Relaxed structures from a DFT study of Pd on Ge's site at the 30° Shockley partial in Ge (Fd-3m)

They can include metastable forms and reference structures, such as a clean host or a free molecule. Learned potentials proposed many of the starting structures, and made any amorphous part.

The defect in the dipole's cell (Ge575Pd, charge -2), relaxed in r2SCAN:
576
Lattice="21.4749 -19.7064 0.976 20.3655 19.7064 -0.8394 0 0 16.0607" pbc="T T T"
Ge 12.51 9.432 -0.344
Ge 28.774 10.244 -0.269
Ge 17.224 6.151 -0.164
Ge 26.502 6.953 -0.175
Ge 19.521 9.423 -0.152
Ge 26.474 9.405 -0.191
Ge 14.848 10.255 -0.224
Ge 14.861 12.728 -0.209
Ge 17.282 3.691 -0.092
Ge 24.255 3.68 -0.067
Ge 24.193 6.135 -0.128
Ge 19.547 6.963 -0.133
Ge 21.843 10.237 -0.145
Ge 21.846 12.696 -0.118
Ge 17.204 13.539 -0.135
Ge 24.164 13.513 -0.142
Ge 17.253 16.005 -0.059
Ge 24.201 15.971 -0.077
Ge 21.95 2.859 -0.046
Ge 19.603 16.814 -0.03
Ge 19.75 -0.416 0.09
Ge 15.201 0.406 0.076
Ge 22.05 0.403 0.071
Ge 12.937 -0.43 0.156
Ge 12.97 -2.902 0.29
Ge 26.894 -2.872 0.269
Ge 29.306 -6.982 0.417
Ge 31.639 -3.645 0.409
Ge 10.746 -6.305 0.466
Ge 31.62 -6.117 0.511
Ge 10.741 -3.898 0.462
Ge 8.41 -7.03 0.59
Ge 6.139 -2.897 0.704
Ge 33.906 -2.644 0.668
Ge 6.204 -0.411 0.879
Ge 3.948 0.426 0.977
Ge 41.285 -0.421 1.119
Ge 38.999 0.412 1.162
Ge 4.234 2.884 1.204
Ge 6.603 3.686 1.282
Pd 34.283 -0.392 1.399
Ge 6.649 6.153 1.368
Ge 34.576 3.727 1.516
Ge 34.581 6.17 1.548
Ge 8.997 6.943 1.579
Ge 11.343 10.287 1.632
Ge 13.712 6.142 1.743
Ge 29.971 6.993 1.691
Ge 29.947 9.434 1.706
Ge 9.602 -0.654 1.797
Ge 11.437 2.812 1.753
Ge 32.306 2.838 1.784
Ge 13.756 3.675 1.831
Ge 27.677 6.14 1.82
Ge 16.04 6.97 1.825
Ge 16.022 9.436 1.796
Ge 18.353 10.249 1.849
Ge 25.315 10.223 1.825
Ge 25.311 12.674 1.845
Ge 18.463 2.864 1.94
Ge 25.432 2.859 1.941
Ge 20.776 3.681 1.948
Ge 27.73 3.684 1.884
Ge 20.715 6.138 1.885
Ge 23.03 6.954 1.878
Ge 23.002 9.409 1.86
Ge 18.361 12.713 1.873
Ge 20.692 13.524 1.897
Ge 25.565 0.401 2.034
Ge 20.741 15.984 1.968
Ge 23.069 16.806 1.954
Ge 16.29 -0.42 2.136
Ge 23.262 -0.419 2.067
Ge 30.139 -0.388 2.081
Ge 11.751 0.384 2.135
Ge 18.59 0.409 2.095
Ge 18.764 -16.817 2.194
Ge 21.083 -15.987 2.175
Ge 21.069 -3.691 2.21
Ge 16.422 -2.877 2.227
Ge 23.382 -2.875 2.215
Ge 21.139 -13.528 2.252
Ge 16.518 -12.698 2.312
Ge 23.463 -12.711 2.265
Ge 16.522 -10.247 2.337
Ge 23.479 -10.249 2.297
Ge 18.833 -9.423 2.295
Ge 25.806 -9.437 2.341
Ge 18.811 -6.968 2.281
Ge 25.796 -6.973 2.323
Ge 21.124 -6.148 2.269
Ge 14.129 -3.714 2.294
Ge 28.091 -3.689 2.318
Ge 14.172 -6.169 2.35
Ge 28.121 -6.154 2.397
Ge 9.581 -3.012 2.436
Ge 30.404 -2.829 2.357
Ge 30.492 -10.277 2.505
Ge 11.897 -9.467 2.465
Ge 11.882 -7.028 2.485
Ge 32.834 -6.93 2.548
Ge 7.254 -6.222 2.615
Ge 32.355 0.462 2.557
Ge 35.162 -6.063 2.727
Ge 7.276 -3.782 2.656
Ge 35.151 -3.553 2.702
Ge 7.58 0.374 2.802
Ge 37.543 -2.839 2.908
Ge 2.833 -0.428 2.978
Ge 0.552 0.417 3.035
Ge 37.77 -0.371 3.134
Ge 35.518 0.575 3.217
Ge 7.804 2.823 3.271
Ge 35.727 2.984 3.526
Ge 10.178 6.083 3.622
Ge 33.434 6.998 3.576
Ge 10.175 3.586 3.687
Ge 31.13 3.844 3.706
Ge 31.104 6.256 3.707
Ge 12.512 6.948 3.722
Ge 12.512 9.436 3.667
Ge 28.793 10.228 3.742
Ge 17.218 6.145 3.849
Ge 26.513 6.959 3.833
Ge 26.481 9.411 3.821
Ge 14.841 10.279 3.779
Ge 14.844 12.764 3.776
Ge 14.953 2.857 3.884
Ge 28.891 2.87 3.892
Ge 17.275 3.683 3.924
Ge 24.263 3.678 3.943
Ge 24.205 6.135 3.883
Ge 19.542 6.961 3.881
Ge 19.521 9.422 3.858
Ge 21.844 10.237 3.868
Ge 21.854 12.697 3.891
Ge 24.176 13.512 3.869
Ge 17.192 13.552 3.872
Ge 17.231 16.02 3.935
Ge 24.223 15.972 3.931
Ge 28.906 0.398 4.035
Ge 21.958 2.861 3.966
Ge 19.584 16.819 3.984
Ge 19.799 -0.414 4.092
Ge 26.639 -0.419 4.105
Ge 15.077 0.403 4.123
Ge 22.099 0.405 4.072
Ge 22.22 -16.817 4.173
Ge 24.559 -15.988 4.196
Ge 17.662 -15.941 4.236
Ge 17.595 -3.697 4.235
Ge 24.562 -3.697 4.247
Ge 19.897 -2.871 4.207
Ge 12.771 -0.456 4.233
Ge 17.686 -13.498 4.3
Ge 24.621 -13.526 4.276
Ge 19.995 -12.686 4.269
Ge 26.96 -12.714 4.341
Ge 19.999 -10.233 4.3
Ge 22.316 -9.421 4.301
Ge 15.344 -6.977 4.345
Ge 22.293 -6.965 4.287
Ge 17.649 -6.151 4.29
Ge 24.613 -6.155 4.313
Ge 12.971 -2.904 4.31
Ge 26.876 -2.869 4.283
Ge 13.067 -10.276 4.44
Ge 26.987 -10.243 4.364
Ge 15.365 -9.428 4.355
Ge 29.338 -6.941 4.432
Ge 31.688 -3.568 4.442
Ge 29.326 -9.426 4.484
Ge 10.7 -6.178 4.489
Ge 31.672 -6.068 4.521
Ge 10.684 -3.714 4.493
Ge 8.407 -7.03 4.604
Ge 6.184 -2.929 4.708
Ge 34.08 -2.782 4.797
Ge 6.404 -0.461 4.824
Ge 4.104 0.406 4.938
Ge 32.28 0.654 5.067
Ge 41.201 -0.415 5.152
Ge 38.904 0.425 5.201
Ge 4.258 2.876 5.205
Ge 34.461 -0.354 5.253
Ge 6.618 3.679 5.276
Ge 6.66 6.15 5.371
Ge 34.581 3.823 5.534
Ge 34.584 6.244 5.584
Ge 9.004 6.944 5.587
Ge 11.346 10.286 5.646
Ge 32.291 3.012 5.663
Ge 29.946 9.44 5.747
Ge 11.409 2.792 5.783
Ge 13.703 6.13 5.761
Ge 27.668 6.149 5.841
Ge 16.032 6.965 5.835
Ge 29.963 7.002 5.751
Ge 16.019 9.437 5.797
Ge 25.315 10.219 5.839
Ge 13.741 3.657 5.852
Ge 27.717 3.694 5.887
Ge 20.718 6.139 5.895
Ge 23.033 6.952 5.887
Ge 23.002 9.407 5.871
Ge 18.353 10.247 5.857
Ge 18.364 12.712 5.873
Ge 25.307 12.669 5.865
Ge 20.697 13.523 5.903
Ge 30.24 -0.365 5.993
Ge 18.467 2.864 5.951
Ge 25.422 2.863 5.965
Ge 20.779 3.682 5.959
Ge 20.749 15.984 5.968
Ge 23.08 16.808 5.956
Ge 16.328 -0.421 6.101
Ge 23.222 -0.419 6.122
Ge 18.617 0.409 6.076
Ge 25.511 0.407 6.103
Ge 18.755 -16.812 6.224
Ge 21.081 -15.985 6.2
Ge 21.065 -3.69 6.23
Ge 16.425 -2.877 6.233
Ge 23.376 -2.873 6.233
Ge 21.134 -13.524 6.269
Ge 16.533 -12.676 6.326
Ge 23.46 -12.703 6.284
Ge 23.482 -10.241 6.313
Ge 18.837 -9.415 6.314
Ge 18.81 -6.962 6.303
Ge 25.806 -6.96 6.336
Ge 21.122 -6.146 6.288
Ge 14.134 -3.716 6.314
Ge 28.104 -3.663 6.326
Ge 11.58 0.356 6.258
Ge 16.527 -10.23 6.356
Ge 25.812 -9.426 6.36
Ge 11.885 -7.033 6.447
Ge 14.177 -6.171 6.358
Ge 28.136 -6.133 6.409
Ge 30.436 -2.806 6.388
Ge 30.496 -10.275 6.519
Ge 11.898 -9.47 6.452
Ge 32.835 -6.931 6.572
Ge 7.249 -6.23 6.636
Ge 9.55 -3.004 6.584
Ge 7.255 -3.792 6.703
Ge 35.177 -6.125 6.775
Ge 35.205 -3.647 6.836
Ge 37.575 -2.865 6.95
Ge 2.894 -0.423 6.924
Ge 7.403 0.411 6.922
Ge 0.604 0.416 6.99
Ge 37.744 -0.396 7.223
Ge 9.537 -0.651 7.257
Ge 7.769 2.845 7.303
Ge 35.441 0.458 7.371
Ge 35.661 2.921 7.505
Ge 10.17 6.087 7.64
Ge 33.427 7.029 7.613
Ge 10.157 3.593 7.706
Ge 31.162 3.716 7.74
Ge 31.136 6.173 7.731
Ge 12.507 6.946 7.737
Ge 12.513 9.431 7.682
Ge 26.474 9.407 7.839
Ge 28.775 10.245 7.76
Ge 14.852 10.25 7.797
Ge 14.871 12.723 7.808
Ge 14.969 2.854 7.896
Ge 28.875 2.893 7.901
Ge 17.283 3.69 7.935
Ge 24.193 6.138 7.902
Ge 17.225 6.15 7.858
Ge 19.548 6.963 7.893
Ge 26.501 6.956 7.853
Ge 19.522 9.423 7.87
Ge 21.845 10.235 7.881
Ge 21.847 12.695 7.905
Ge 17.214 13.527 7.888
Ge 24.165 13.511 7.884
Ge 24.202 15.969 7.948
Ge 29.058 0.443 8.001
Ge 21.947 2.861 7.984
Ge 24.252 3.683 7.962
Ge 17.271 15.99 7.961
Ge 19.616 16.811 7.997
Ge 19.745 -0.414 8.124
Ge 26.756 -0.41 8.088
Ge 15.203 0.405 8.105
Ge 22.043 0.405 8.105
Ge 22.238 -16.818 8.181
Ge 24.576 -15.991 8.2
Ge 19.886 -2.87 8.223
Ge 12.939 -0.431 8.186
Ge 17.618 -15.978 8.256
Ge 17.662 -13.521 8.32
Ge 24.628 -13.529 8.283
Ge 19.981 -12.703 8.287
Ge 19.994 -10.244 8.316
Ge 22.313 -9.425 8.318
Ge 22.298 -6.965 8.301
Ge 17.637 -6.147 8.309
Ge 24.62 -6.149 8.327
Ge 17.584 -3.692 8.252
Ge 24.568 -3.688 8.26
Ge 12.97 -2.903 8.319
Ge 26.891 -2.865 8.297
Ge 26.968 -12.722 8.35
Ge 26.989 -10.25 8.377
Ge 15.359 -9.426 8.375
Ge 15.332 -6.977 8.366
Ge 29.33 -6.944 8.45
Ge 13.046 -10.236 8.469
Ge 29.326 -9.429 8.498
Ge 10.748 -6.308 8.497
Ge 31.665 -6.083 8.546
Ge 10.742 -3.9 8.492
Ge 31.666 -3.586 8.483
Ge 8.41 -7.03 8.619
Ge 6.141 -2.9 8.73
Ge 34.043 -2.821 8.868
Ge 6.211 -0.413 8.898
Ge 3.958 0.426 8.992
Ge 41.303 -0.423 9.132
Ge 39.019 0.418 9.184
Ge 4.238 2.884 9.232
Ge 6.606 3.686 9.311
Ge 34.278 -0.382 9.391
Ge 6.651 6.154 9.397
Ge 34.573 3.764 9.56
Ge 34.584 6.203 9.592
Ge 8.999 6.942 9.607
Ge 29.959 7.012 9.734
Ge 29.942 9.449 9.745
Ge 11.347 10.275 9.662
Ge 9.602 -0.655 9.824
Ge 11.438 2.81 9.783
Ge 32.268 2.992 9.788
Ge 13.713 6.138 9.771
Ge 16.043 6.962 9.849
Ge 16.028 9.425 9.819
Ge 13.757 3.672 9.86
Ge 27.719 3.697 9.916
Ge 20.714 6.141 9.914
Ge 27.669 6.152 9.854
Ge 23.03 6.955 9.909
Ge 23.001 9.411 9.89
Ge 18.357 10.24 9.874
Ge 25.315 10.225 9.855
Ge 18.37 12.702 9.9
Ge 25.31 12.675 9.876
Ge 20.698 13.518 9.924
Ge 18.462 2.867 9.971
Ge 25.424 2.865 9.974
Ge 20.776 3.684 9.979
Ge 20.75 15.977 9.997
Ge 23.076 16.803 9.981
Ge 23.252 -0.416 10.104
Ge 30.103 -0.39 10.084
Ge 18.587 0.411 10.128
Ge 25.551 0.409 10.074
Ge 18.768 -16.817 10.23
Ge 21.09 -15.988 10.205
Ge 21.064 -3.69 10.24
Ge 23.375 -2.872 10.243
Ge 16.289 -0.418 10.169
Ge 11.751 0.383 10.165
Ge 21.139 -13.529 10.282
Ge 16.525 -12.69 10.348
Ge 23.465 -12.71 10.295
Ge 23.481 -10.248 10.327
Ge 18.834 -9.421 10.327
Ge 18.81 -6.966 10.312
Ge 21.122 -6.147 10.299
Ge 14.129 -3.711 10.326
Ge 28.086 -3.678 10.347
Ge 16.421 -2.875 10.259
Ge 16.523 -10.24 10.37
Ge 25.809 -9.432 10.373
Ge 25.799 -6.968 10.352
Ge 14.171 -6.165 10.384
Ge 28.127 -6.145 10.431
Ge 30.409 -2.822 10.426
Ge 32.263 0.632 10.428
Ge 30.494 -10.278 10.536
Ge 11.895 -9.459 10.508
Ge 11.88 -7.021 10.523
Ge 9.581 -3.012 10.465
Ge 32.841 -6.944 10.591
Ge 7.254 -6.223 10.647
Ge 7.276 -3.783 10.686
Ge 35.192 -6.156 10.787
Ge 7.578 0.372 10.83
Ge 35.231 -3.687 10.859
Ge 37.607 -2.894 10.959
Ge 2.857 -0.43 10.993
Ge 0.583 0.413 11.047
Ge 37.907 -0.434 11.183
Ge 35.644 0.382 11.324
Ge 7.803 2.82 11.3
Ge 35.703 2.868 11.51
Ge 33.439 6.994 11.628
Ge 10.174 3.582 11.716
Ge 10.177 6.078 11.652
Ge 31.099 6.277 11.749
Ge 12.513 9.422 11.701
Ge 31.117 3.869 11.769
Ge 12.512 6.939 11.751
Ge 14.852 10.239 11.814
Ge 28.789 10.232 11.783
Ge 14.868 12.706 11.833
Ge 14.952 2.857 11.915
Ge 28.881 2.884 11.922
Ge 17.218 6.146 11.881
Ge 24.202 6.138 11.917
Ge 19.542 6.961 11.913
Ge 26.51 6.963 11.87
Ge 19.521 9.422 11.891
Ge 26.478 9.415 11.855
Ge 21.843 10.237 11.9
Ge 21.854 12.697 11.925
Ge 17.209 13.517 11.909
Ge 24.175 13.513 11.901
Ge 21.957 2.863 11.999
Ge 17.274 3.684 11.956
Ge 24.262 3.681 11.98
Ge 17.257 15.976 11.999
Ge 24.223 15.973 11.963
Ge 19.601 16.805 12.018
Ge 19.797 -0.412 12.126
Ge 26.654 -0.415 12.129
Ge 22.096 0.407 12.109
Ge 28.927 0.413 12.071
Ge 22.226 -16.819 12.202
Ge 24.563 -15.989 12.224
Ge 19.896 -2.869 12.238
Ge 15.074 0.404 12.155
Ge 17.637 -15.989 12.267
Ge 17.67 -13.531 12.333
Ge 24.621 -13.528 12.305
Ge 19.984 -12.707 12.3
Ge 19.991 -10.248 12.33
Ge 22.309 -9.43 12.331
Ge 22.289 -6.971 12.315
Ge 17.649 -6.151 12.322
Ge 24.61 -6.157 12.342
Ge 17.594 -3.696 12.266
Ge 24.553 -3.697 12.271
Ge 12.97 -2.903 12.342
Ge 26.864 -2.868 12.311
Ge 12.768 -0.455 12.265
Ge 26.96 -12.716 12.37
Ge 26.986 -10.246 12.395
Ge 15.366 -9.426 12.39
Ge 15.344 -6.976 12.378
Ge 13.07 -10.277 12.48
Ge 29.325 -9.432 12.515
Ge 29.334 -6.948 12.465
Ge 10.696 -6.172 12.524
Ge 10.681 -3.709 12.526
Ge 31.691 -3.594 12.495
Ge 8.404 -7.026 12.641
Ge 31.672 -6.089 12.559
Ge 6.184 -2.928 12.739
Ge 34.087 -2.846 12.868
Ge 6.403 -0.461 12.856
Ge 4.101 0.404 12.97
Ge 32.365 0.603 13.004
Ge 41.273 -0.43 13.168
Ge 39.008 0.412 13.226
Ge 4.256 2.873 13.236
Ge 34.528 -0.433 13.35
Ge 6.617 3.675 13.305
Ge 6.657 6.145 13.402
Ge 34.612 3.728 13.567
Ge 34.599 6.175 13.608
Ge 9.002 6.937 13.616
Ge 32.306 2.96 13.676
Ge 11.342 10.272 13.675
Ge 11.406 2.793 13.815
Ge 13.701 6.128 13.795
Ge 29.968 6.993 13.802
Ge 16.021 9.427 13.842
Ge 29.947 9.435 13.785
Ge 13.739 3.656 13.884
Ge 27.723 3.694 13.93
Ge 20.716 6.14 13.928
Ge 27.669 6.148 13.875
Ge 16.033 6.959 13.872
Ge 23.03 6.954 13.921
Ge 22.999 9.409 13.905
Ge 18.354 10.241 13.895
Ge 25.312 10.221 13.873
Ge 18.367 12.704 13.922
Ge 25.305 12.671 13.899
Ge 20.698 13.521 13.94
Ge 30.292 -0.38 13.995
Ge 18.466 2.866 13.983
Ge 25.428 2.862 13.998
Ge 20.778 3.683 13.992
Ge 20.752 15.981 14.01
Ge 23.081 16.808 13.991
Ge 16.325 -0.42 14.133
Ge 18.615 0.411 14.109
Ge 25.533 0.405 14.137
Ge 21.081 -15.987 14.226
Ge 23.237 -0.419 14.15
Ge 18.761 -16.822 14.256
Ge 21.134 -13.529 14.3
Ge 23.458 -12.706 14.313
Ge 23.478 -10.245 14.342
Ge 18.835 -9.423 14.344
Ge 18.81 -6.968 14.332
Ge 21.122 -6.149 14.318
Ge 14.134 -3.715 14.346
Ge 21.066 -3.692 14.259
Ge 28.085 -3.671 14.344
Ge 16.425 -2.877 14.265
Ge 23.377 -2.875 14.264
Ge 11.576 0.357 14.29
Ge 16.53 -12.695 14.359
Ge 16.525 -10.244 14.385
Ge 25.807 -9.432 14.39
Ge 25.8 -6.966 14.364
Ge 14.176 -6.17 14.389
Ge 28.128 -6.143 14.44
Ge 30.411 -2.829 14.417
Ge 11.897 -9.469 14.486
Ge 11.884 -7.032 14.479
Ge 30.491 -10.285 14.551
Ge 32.828 -6.952 14.614
Ge 9.547 -3 14.617
Ge 7.245 -6.226 14.67
Ge 7.253 -3.789 14.737
Ge 35.18 -6.164 14.801
Ge 35.183 -3.709 14.908
Ge 37.564 -2.886 14.976
Ge 2.897 -0.423 14.966
Ge 0.608 0.411 15.039
Ge 7.395 0.411 14.958
Ge 37.829 -0.417 15.19
Ge 9.531 -0.648 15.292
Ge 7.766 2.846 15.335
Ge 35.541 0.281 15.527
Ge 35.677 2.793 15.544
Ge 33.438 7 15.629
Ge 10.155 3.593 15.738
Ge 10.168 6.087 15.672
Ge 31.205 3.643 15.799
Ge 31.157 6.118 15.76
Ge 12.505 6.947 15.769
Ge 14.967 2.855 15.928
Ge 28.896 2.878 15.932
Ge 29.115 0.431 16.035
Ge 26.796 -0.416 16.114
Ge 22.232 -16.822 16.212
Ge 24.569 -15.998 16.23
Ge 17.598 -15.998 16.284
Ge 24.621 -13.539 16.314
Ge 19.977 -12.709 16.318
Ge 19.993 -10.25 16.346
Ge 22.312 -9.428 16.348
Ge 22.298 -6.967 16.331
Ge 17.637 -6.151 16.338
Ge 17.586 -3.694 16.282
Ge 24.571 -3.69 16.289
Ge 19.888 -2.872 16.254
Ge 17.662 -13.54 16.351
Ge 26.958 -12.737 16.38
Ge 26.975 -10.269 16.406
Ge 15.359 -9.433 16.403
Ge 15.332 -6.982 16.394
Ge 24.62 -6.151 16.357
Ge 13.051 -10.259 16.487
Ge 29.305 -9.455 16.528
